First-principles data

SevenNet-l3i5 (machine-learned potential) gives tetragonal LaNbPO in P4/nmm, tetragonal a GH of 35.03 GPa, a polycrystalline Young's modulus (Hill) of 90.82 GPa, a c11 of 134.2 GPa, a c12 of 73.97 GPa, a c13 of 40.60 GPa and a c33 of 105.4 GPa.
rigid-ion Morse (force field) predicts that rhombohedral BaSrTi2O6 in R3m, rhombohedral (remark: doubtful) has a GH of 91.71 GPa, a polycrystalline Young's modulus (Hill) of 232.2 GPa, a ΔH_mix relative to BaTiO3 (R3m) and SrTiO3 (R3m) of 5.880 meV per atom, a Poisson's ratio (Hill) of 0.266, an aggregate compressional wave velocity VP of 7.197 km/s and a transverse wave speed cT in a polycrystalline solid of 4.064 km/s.
EAM (force field) predicts that CoNiCu6 in P3m1 has a GH of 53.61 GPa, a polycrystalline Young's modulus (Hill) of 142.4 GPa, a c11 of 232.2 GPa, a c12 of 119.6 GPa, a c13 of 70.92 GPa and a c33 of 257.2 GPa.
PET-OMAD-S (machine-learned potential) gives tetragonal RuPt8 in I4/mmm, tetragonal a GH of 78.64 GPa, a polycrystalline Young's modulus (Hill) of 215.5 GPa, a c11 of 388.3 GPa, a c12 of 202.5 GPa, a c13 of 238.9 GPa and a c33 of 352.6 GPa.